First-principles data

formula, symmetry, case, functional, "ZT_max (p-type, T = 600 K, κph scaled from 300 K)"
monoclinic GaCdCuS3, Cm, -, "derived from AMSET without the carriers' screening of phonons (r2SCAN's bands fitted to HSE06's, with spin-orbit coupling), and from the phonons' Boltzmann equation (r2SCAN+rVV10)", 0.201
tetragonal MgGeP2, I-42d, -, "derived from AMSET without the carriers' screening of phonons (r2SCAN's bands fitted to HSE06's, with spin-orbit coupling), and from the phonons' Boltzmann equation (r2SCAN)", 0.098
cubic Si3As4, P-43m, -, "derived from AMSET without the carriers' screening of phonons (r2SCAN's bands fitted to HSE06's, with spin-orbit coupling), and from the phonons' Boltzmann equation (r2SCAN+rVV10)", 0.621
orthorhombic AlCdSbSe, I2_12_12_1, "temperature: 600, bands: hse06, carriers: holes, doping: 19", "derived from AMSET without the carriers' screening of phonons (r2SCAN's bands fitted to HSE06's, with spin-orbit coupling), and from the phonons' Boltzmann equation (r2SCAN+rVV10)", 0.68
orthorhombic ScBiS3, Pnma, "temperature: 600, bands: hse06, carriers: holes, doping: 19", "derived from AMSET without the carriers' screening of phonons (r2SCAN's bands fitted to HSE06's, with spin-orbit coupling), and from the phonons' Boltzmann equation (r2SCAN+rVV10)", 0.168
cubic ordered CdTe0.75Se0.25, P-43m, -, "derived from AMSET without the carriers' screening of phonons (r2SCAN's bands fitted to HSE06's, with spin-orbit coupling), and from the phonons' Boltzmann equation (r2SCAN+rVV10)", 0.34
orthorhombic ordered Hg0.25Zn0.75Se, Pmn2_1, -, "derived from AMSET without the carriers' screening of phonons (r2SCAN's bands fitted to HSE06's, with spin-orbit coupling), and from the phonons' Boltzmann equation (r2SCAN+rVV10)", 0.262
wurtzite CdS, P63mc, -, "derived from AMSET without the carriers' screening of phonons (r2SCAN's bands fitted to HSE06's, with spin-orbit coupling), and from the phonons' Boltzmann equation (r2SCAN)", 0.122
SrCa(O2)2, C2, -, "derived from AMSET without the carriers' screening of phonons (r2SCAN's bands fitted to HSE06's, with spin-orbit coupling), and from the phonons' Boltzmann equation (r2SCAN+rVV10)", 0.031
monoclinic CdSbS2Br, C2/m, -, "derived from AMSET without the carriers' screening of phonons (r2SCAN's bands fitted to HSE06's, with spin-orbit coupling), and from the phonons' Boltzmann equation (r2SCAN+rVV10)", 0.358
orthorhombic GaKSb4, Pnma, -, "derived from AMSET without the carriers' screening of phonons (r2SCAN's bands fitted to HSE06's, with spin-orbit coupling), and from the phonons' Boltzmann equation (r2SCAN+rVV10)", 0.565
Cu2ZnSiSe2S2, C2, -, "derived from AMSET without the carriers' screening of phonons (r2SCAN's bands fitted to HSE06's, with spin-orbit coupling), and from the phonons' Boltzmann equation (r2SCAN)", 0.331